First-principles data

- Si: silicon with 1 C added and 3 Si removed, in charge state −2, structure 451ec9: our DFT code (PBEsol) total energy change from the initial state -0.38 eV
- crystal of GaAs with zinc doping of 10^18.2 per cm³, thermally annealed at 475 °C following 550 °C growth at anion share 0.4 under hydrogen at 10^−1 bar: VASP (PBEsol with hybrid band edges) base-10 logarithm of the hole concentration per cm³ 18.16, common logarithm of the compensating charge per cubic centimetre 12.55, chemical-potential supersaturation -0.305 eV
- LiYTe$_2$ (P3m1, trigonal): r2SCAN+rVV10 net magnetic moment μ 0.0 μB/atom
- Ca$_6$GaAsO$_2$ (Fm$\bar{3}$m, cubic): r2SCAN net magnetic moment μ 0.0 μB/atom
- ordered K$_{0.5}$Li$_{0.5}$BiO$_3$ (P$\bar{3}$1m, trigonal): HSE06+D3 E$_{form}$ -1.2 eV atom⁻¹
- Y2HgSe4 (P-3m1): r2SCAN+rVV10 net magnetic moment μ 0.0 μB/atom
- crystal of germanium grown at 400 °C with gallium impurities at a density of 10^19.4 cm⁻³: VASP (PBEsol with hybrid band edges) base-10 logarithm of the hole concentration per cm³ 19.40, acceptor level E$_A$ 0.00817 eV, chemical-potential supersaturation -0.269 eV
- chabazite-type SiO$_2$ with 4 bridging CF$_2$ groups: our DFT code (rVV10) bulk modulus 32.9 GPa, static relative permittivity 3.31, density 1.84 g cm⁻³
- F–Si(O)–CH2–Si–F dimers at +2% strain: r2SCAN ΔSCF with a full core hole Si 2p XPS shift of the right-hand atom 1.27 eV
- AlN: AlN with 2 O added and 3 N removed, in charge state +2, structure 3e6a74: our DFT code (PBEsol) total energy change from the initial state -0.29 eV
- mercury thiogallate (I$\bar{4}$, tetragonal): HSE06+D3 net magnetic moment μ 0.0 μB/atom
- Tl2CuIrCl6 (R3): r2SCAN+rVV10 E$_{form}$ -0.9 eV atom⁻¹
- LaI2 (P-3m1): r2SCAN+rVV10 E$_{form}$ -1.6 eV atom⁻¹
- B2 RhBe: PBE E$_{form}$ -0.6 eV atom⁻¹
- InPaO4 (P4/mmm): r2SCAN theoretical minimum vertical gap between the valence and conduction bands 3.00 eV
- Cl6Cu3Rh (R3), H interstitial (H_i): r2SCAN, against HSE06's band edges depth of the donor charge transition level from the CBM 1.04 eV, acceptor charge transition level referenced to the VBM 2.02 eV, ionisation energy of the defect's deepest level with respect to the closer band edge 1.04 eV
- CdTe, doped with 10^20.7 cm⁻³ Ag, grown at 300 °C with anion share 0.8: our DFT code (r2SCAN) base-10 logarithm of the hole concentration per cm³ 19.40, log10 of the solubility limit in cm⁻³ 18.86, chemical-potential supersaturation 0.182 eV
- TiS$_2$Cl$_2$ (C2/m, monoclinic), (001) facet: HSE06, with the vacuum from r2SCAN+rVV10 ionization energy of the lowest-energy surface (HSE06) 6.65 eV, electron affinity χ calculated with HSE06 4.74 eV
- YNiSi$_2$ (Cmcm, orthorhombic): r2SCAN density 5.24 g cm⁻³, E$_{hull}$ (compound itself excluded from the hull) -30 meV/atom, cohesive energy 5.40 eV atom⁻¹, N(E$_F$) 0.34 per eV per atom
- EuZnAsF (P4/nmm, tetragonal): r2SCAN E$_{form}$ -2.1 eV atom⁻¹
- KBe$_4$P$_3$ (P4/mmm, tetragonal): the study of doping limits (r2SCAN+rVV10, against HSE06's band edges) p-type pinning energy relative to the VBM -0.62 eV, CBM energy minus n-type Fermi-level pinning energy -0.21 eV
- Ag$_3$PaTe$_4$ (P$\bar{4}$3m, cubic): r2SCAN+rVV10 E$_{form}$ -0.3 eV atom⁻¹
- Li4Pt3 (P6/mmm): PBE theoretical bandgap energy 0.0 eV
- anti-CdCl2-type cesium oxide, gap: HSE06, wavelength: 589, thickness: 500: PBE with spin-orbit coupling, by independent particles and with the shift to HSE06's gap high-frequency dielectric constant in the independent-particle approximation with spin-orbit coupling 4.24
- diaspore (aluminum oxyhydroxide): r2SCAN optical dielectric constant calculated with r2SCAN 2.92
- 10^17 cm⁻³ Be-doped GaP from growth at 900 °C and anion share 0: VASP (PBEsol) base-10 logarithm of the hole concentration per cm³ 16.98, acceptor level E$_A$ 0.0392 eV, log10 of the solubility limit in cm⁻³ 19.99, chemical-potential supersaturation -1.11 eV
- SrLa$_2$Cu$_2$O$_6$ (I4/mmm, tetragonal): r2SCAN density 6.66 g cm⁻³, E$_{hull}$ (compound itself excluded from the hull) 8 meV/atom, cohesive energy 5.66 eV atom⁻¹
- B-doped 3C-SiC (10^16 cm⁻³) grown at 1800 °C with an anion share of 0.9: VASP (PBEsol with hybrid band edges) base-10 logarithm of the hole concentration per cm³ 15.88, common logarithm of the compensating charge per cubic centimetre 15.02, log10 of the solubility limit in cm⁻³ 18.82, chemical-potential supersaturation -1.21 eV
- AgCdSb$_2$O$_7$ (Imma, orthorhombic): r2SCAN net magnetic moment μ 0.0 μB/atom
- LaAl3Ge (P4/mmm), (001) surface: PBE γ$_{surf}$ 0.7 J/m2
- Be$_2$Al$_3$As$_3$I$_4$ (P$\bar{4}$2$_1$m, tetragonal): r2SCAN+rVV10 net magnetic moment μ 0.0 μB/atom
- sodium molybdate (Fddd, orthorhombic): DD-r2SCANH with spin-orbit coupling theoretical bandgap energy 7.9 eV [measured: Na2MoO4 (Fd-3m): optical gap = 4.57 eV (absorption edge from [F(R)hv]^2 plot, UV-Vis diffuse reflectance)]